compound, system, theory, remark, result
Br-doped wurtzite CdSe (P6₃mc) with 6.25% of the Se sites replaced by Br (1.1×10²¹ cm⁻³), "ordered neutral dopants, r2SCAN+rVV10 lattice parameters of the pristine host, spin-orbit coupling neglected", LAK on r2SCAN geometries, the same calculation in HSE06 missed its lab check, "c-axis optical effective mass of the undoped host at the same electron density in the rigid-band approximation 0.451 mₑ; optical effective mass for E ⊥ c (pure host, rigid bands, equal electron count) 0.482 mₑ"
H2 adsorbed on the Mo(110) surface with 1.7 preadsorbed acetylacetonate ligands per nm², "1.75 nm² cell, acac: acetylacetonate", optB88-vdW//rev-vdW-DF2, the same calculation in rev-vdW-DF2 missed its lab check on clean surfaces; it may split as it lands; the search may have missed a lower arrangement of the layer; the clean surface's cell may differ in width, adsorption energy difference from the bare surface (positive if weaker) -0.02 eV